Simulation summary

formula, case, method, remark, "core-level Ir 4f7/2 binding energy (from the Fermi level, calibrated to one measured line) [eV]", core-level Ir 4f7/2 binding-energy shift (relative to the substrate's own line) [eV]
bare Ir(111), "surface Ir atom (bonded to 9 Ir, and to F of the adsorbate; level with the adsorbate-free surface's top heavy atom; one of 2 alike) beside reacted NF3 (split into FN (on Ir) and 2 × F (on Ir)), coverage 0.98 per nm²", RPBE ΔSCF on r2SCAN+rVV10 geometries, "its lab check passed, but had no case like this; other products may be lower", 60.94, 0.14